* P63mc GaN(11-20) on Cm ScAl3N4(010) [wurtzite (11-20)]: r2SCAN+rVV10 with HSE06 band edges valence band step from the substrate to the film 0.697 eV, conduction band step from the substrate to the film -1.14 eV
* BiITe/BiOI vdW heterojunction: r2SCAN+rVV10 with HSE06 band edges conduction band step from the bottom layer to the top layer 0.173 eV
* Fm-3m Th(111) on P21/c MoO2(10-1), fit 4: r2SCAN+rVV10 work of interfacial separation 3.25 J/m², closest atomic contact across the interface 2.16 Å, work function difference (film minus the substrate) -1.20 eV
* film of orthorhombic KNbO<sub>3</sub> (010) on tetragonal CuInS<sub>2</sub> (110): r2SCAN+rVV10 work of interfacial separation 0.996 J/m², closest atomic contact across the interface 2.23 Å, interface dipole Δ -0.731 eV
* film of fcc Al (100) on cubic IrP<sub>3</sub> (100): r2SCAN+rVV10 closest atomic contact across the interface 2.36 Å, interface dipole Δ -1.22 eV
* CdS (0001)/V interface: r2SCAN meta-GGA interface energy E<sub>int</sub> -0.540 J/m²
* monoclinic SrNb<sub>2</sub>O<sub>6</sub> (101)/hexagonal Si<sub>3</sub>N<sub>4</sub> (11-20) heterojunction: r2SCAN+rVV10 with HSE06 band edges valence band step from the substrate to the film 1.21 eV, conduction band step from the substrate to the film -0.0723 eV
* film of orthorhombic LaYO<sub>3</sub> (001) on half-Heusler DyNiSb (110): r2SCAN+rVV10 work of interfacial separation 1.96 J/m², closest atomic contact across the interface 2.12 Å, interface dipole Δ -1.06 eV
* tetragonal Pd<sub>4</sub>Se (100) contact on trigonal CaZn<sub>2</sub>P<sub>2</sub> (10-11): r2SCAN+rVV10 with HSE06 band edges (remark: this method failed a lab check: a barrier's change between two metals on one substrate) n-type SBH 0.964 eV, p-type SBH 0.533 eV
* BaZnOS (Cmcm): HSE06 with spin-orbit coupling where it matters, averaged at 300 K, over all directions HSE06 mean hole effective mass m<sub>h</sub>* 0.82 m_e
* Cmcm LaRh(010) on C2/m BiS2(10-1): r2SCAN+rVV10 closest atomic contact across the interface 2.28 Å, interface dipole Δ -1.77 eV
* film of tetragonal CoGa<sub>3</sub> (100) on cubic CdSe (110), fit 2: r2SCAN+rVV10 (remark: this method failed a lab check: work of separation) work of interfacial separation 1.05 J/m²